ThNiP2 (P4/nmm) by r2SCAN => cell volume per atom 17.7 Å3/atom